DFT results

When an isolated slab with 6 metal-atom layers built from bulk ferroelectric Pca21 HfO2 in the (100) orientation (polar along c, each face carrying 2 H2O per 25 Å² surface cell) is calculated with LDA on r²SCAN+rVV10 geometries (remark: not checked against measurements; sensitive to the arrangement of H), the magnitude of the difference between its faces' vacuum levels is 0.01 eV.
We ran LDA on r²SCAN+rVV10 geometries on an isolated slab with 8 metal-atom layers built from bulk ferroelectric Pca21 ZrO2 in the (010) orientation (polar along c, each face carrying 2 H2O per 27 Å² surface cell) (remark: not checked against measurements; sensitive to the arrangement of H) and found that its magnitude of the difference between its faces' vacuum levels is 0.00 eV.
We ran LDA on r²SCAN+rVV10 geometries on a free-standing (100) film of 6 cation layers cut from antipolar orthorhombic (Pbca) Hf0.5Zr0.5O2 (indexed on a 10.0 × 5.2 × 5.1 Å cell, Hf and Zr in alternate planes, with 4 H2O taken up on each face per 27 Å² cell) (remark: not checked against measurements; some molecules are loosely bound and turn easily; sensitive to the arrangement of H) and found that its magnitude of the difference between its faces' vacuum levels is 0.01 eV.